Computed values

SnO(001) [P4/nmm] on a Bi₂Al₄O₉(010) [Pbam] substrate was studied in r2SCAN+rVV10 with HSE06 band edges, where its valence offset (film less substrate) equals 2.07 eV and its conduction offset (film less substrate) equals -1.54 eV.